According to HSE06+SOC, Se for Si in the film (site 1, with 4 Ti and 3 Si as neighbours) at a contact of amorphous Ti0.50(Si,Ge)0.50 on Si0.5Ge0.5, sample 4 has a segregation energy ΔE_seg vs. bulk of -2.22 eV and an n-SBH change of 0.0797 eV. At the r2SCAN (our DFT code, unrelaxed) level, the Ga-for-Si substitution at plane 4, site 1 (4-fold coordinated by Si) in a-Co0.50Si0.50-on-Si contact sample 2 shows a segregation energy ΔE_seg vs. bulk of -0.0341 eV and an n-SBH change of 0.384 eV. At the r2SCAN (VASP, relaxed) level, Ga_Si at the a-Ti0.50Si0.50/Si contact (sample 7, plane 2, site 2, neighbours: 1 Ti, 4 Si) shows a segregation energy ΔE_seg vs. bulk of -0.788 eV, an n-SBH change of 0.114 eV and an extra volume due to the impurity atom of -1.24 Å³. According to HSE06+SOC, As for Si in plane 2 (site 2, with 2 Ge and 2 Si as neighbours) at a contact of amorphous Ti0.50(Si,Ge)0.50 on Si0.5Ge0.5, sample 12 has a segregation energy ΔE_seg vs. bulk of -0.821 eV and an n-SBH change of -0.661 eV. At the PET-MAD (a learned potential, unrelaxed) level, the B-for-Si substitution at plane 2, site 2 (4-fold coordinated by Si) in a-Ti0.33Si0.67-on-Si contact sample 4 shows a segregation energy ΔE_seg vs. bulk of -0.0496 eV. According to r2SCAN (VASP, relaxed, spin orbit: False), Sn substituting for Si on the film side of the interface between Si and amorphous Ti0.50Si0.50 (sample 21, site 7, coordinated by 4 Ti and 4 Si) has a segregation energy ΔE_seg vs. bulk of 0.0409 eV, an n-SBH change of -0.127 eV and an extra volume due to the impurity atom of 13.4 Å³. At the r2SCAN (VASP, relaxed, force limit: 0.01) level, substitutional Ga on Si site 1 (2 Ge and 2 Si neighbors) in layer 2 of the a-Ti0.33(Si,Ge)0.67/Si0.5Ge0.5 interface (sample 2) shows a segregation energy ΔE_seg vs. bulk of 0.019 eV, an n-SBH change of 0.305 eV and an extra volume due to the impurity atom of 0.373 Å³. At the HSE06+SOC level, the Se-for-Si substitution at plane 1, site 1 (4-fold coordinated by Si) in a-Ti0.33Si0.67-on-Si contact sample 2 shows a segregation energy ΔE_seg vs. bulk of -1.64 eV and an n-SBH change of -0.467 eV. At the r2SCAN (VASP, relaxed, k points: 4, spin orbit: False) level, In for Si in plane 3 (site 4, with 1 Ti and 4 Si as neighbours) at a contact of amorphous Ti0.50Si0.50 on Si, sample 1 shows a segregation energy ΔE_seg vs. bulk of -1.46 eV, an n-SBH change of 0.276 eV and an extra volume due to the impurity atom of 10.7 Å³. At the r2SCAN (our DFT code, unrelaxed, spin orbit: False) level, In_Ge at the a-Ti0.50(Si,Ge)0.50/Si0.5Ge0.5 contact (plane 2, site 3, 2 Ge + 2 Si neighbours, sample 3) shows a segregation energy ΔE_seg vs. bulk of -0.644 eV and an n-SBH change of 0.224 eV. At the r2SCAN (VASP, relaxed) level, sample 4 of the S-doped amorphous Ti0.50(Si,Ge)0.50 contact on Si0.5Ge0.5 (dopant replacing Si at film site 1, next to 4 Ti and 3 Si) shows a segregation energy ΔE_seg vs. bulk of -2.58 eV, an n-SBH change of 0.164 eV and an extra volume due to the impurity atom of -3.95 Å³. At the HSE06 (VASP, unrelaxed) level, Se for Si in plane 1 (site 1, with 4 Si as neighbours) at a contact of amorphous Pt0.50Si0.50 on Si, sample 1 shows a segregation energy ΔE_seg vs. bulk of -1.49 eV and an n-SBH change of -0.663 eV. At the r2SCAN (VASP, relaxed) level, the P-doped a-Ti0.33(Si,Ge)0.67/Si0.5Ge0.5 contact stack (sample 4, dopant substituted for Ge at site 6 of the amorphous film, local environment of 6 Ti and 2 Si) shows a segregation energy ΔE_seg vs. bulk of -1.40 eV, an n-SBH change of 0.00817 eV and an extra volume due to the impurity atom of -1.53 Å³. According to r2SCAN (VASP, relaxed, spin orbit: False), interstitial Sb in the amorphous film of an a-Ti0.50Si0.50/Si contact (site 1, 1 Ti and 8 Si neighbors, sample 25) has a segregation energy ΔE_seg vs. bulk of -0.761 eV, an n-SBH change of 0.0752 eV and an extra volume due to the impurity atom of 9.76 Å³. At the HSE06+SOC level, the Sb-for-Si substitution at plane 4, site 1 (4-fold coordinated by Si) in a-Mo0.33Si0.67-on-Si contact sample 2 shows a segregation energy ΔE_seg vs. bulk of -0.661 eV and an n-SBH change of -0.805 eV. At the HSE06+SOC level, Sb for Ge in the film (site 20, with 7 Ti, 1 Ge and 1 Si as neighbours) at a contact of amorphous Ti0.50(Si,Ge)0.50 on Si0.5Ge0.5, wide sample 6 shows a segregation energy ΔE_seg vs. bulk of -0.622 eV and an n-SBH change of -0.00483 eV. At the r2SCAN (VASP, relaxed, k points: 4, spin orbit: False) level, In for Si in plane 4 (site 1, with 4 Si as neighbours) at a contact of amorphous Pt0.50Si0.50 on Si, sample 3 shows a segregation energy ΔE_seg vs. bulk of -0.2 eV, an n-SBH change of -0.156 eV and an extra volume due to the impurity atom of 10.4 Å³. According to HSE06+SOC, the sulfur impurity occupying silicon site 1 in plane 3, surrounded by 4 Si, at an amorphous Ti0.50Si0.50 contact on silicon (wide sample 7) has a segregation energy ΔE_seg vs. bulk of -1.96 eV and an n-SBH change of -0.235 eV. At the r2SCAN (our DFT code, unrelaxed) level, substitutional Al on Si site 2 (3 Ge and 1 Si neighbors) in layer 2 of the a-Ti0.50(Si,Ge)0.50/Si0.5Ge0.5 interface (sample 11) shows a segregation energy ΔE_seg vs. bulk of -0.325 eV and an n-SBH change of 0.775 eV. According to PET-MAD (a learned potential, unrelaxed), C in a void of the film (site 2, with no as neighbours) at a contact of amorphous Ti0.33Si0.67 on Si, sample 3 has a segregation energy ΔE_seg vs. bulk of 0.983 eV. According to r2SCAN (VASP, relaxed), the As-for-Si substitution at plane 2, site 1 (4-fold coordinated by Si) in a-Ti0.50Si0.50-on-Si contact sample 15 has a segregation energy ΔE_seg vs. bulk of -0.413 eV, an n-SBH change of -0.276 eV and an extra volume due to the impurity atom of 2.38 Å³. At the r2SCAN (VASP, relaxed, spin orbit: False) level, Sn_Si at the a-Zr0.50Si0.50/Si contact (sample 2, plane 2, site 3, neighbours: 2 Zr, 4 Si) shows a segregation energy ΔE_seg vs. bulk of 0.00462 eV, an n-SBH change of -0.0948 eV and an extra volume due to the impurity atom of 6.85 Å³. At the r2SCAN (VASP, relaxed, k points: 4, spin orbit: False) level, the P-for-Si substitution at plane 4, site 1 (4-fold coordinated by Si) in a-Pt0.50Si0.50-on-Si contact sample 3 shows a segregation energy ΔE_seg vs. bulk of -0.674 eV, an n-SBH change of -0.950 eV and an extra volume due to the impurity atom of -1.46 Å³. According to HSE06+SOC, B for Ge in plane 2 (site 3, with 1 Ge and 3 Si as neighbours) at a contact of amorphous Ti0.33(Si,Ge)0.67 on Si0.5Ge0.5, sample 1 has a segregation energy ΔE_seg vs. bulk of -0.26 eV and an n-SBH change of 0.557 eV.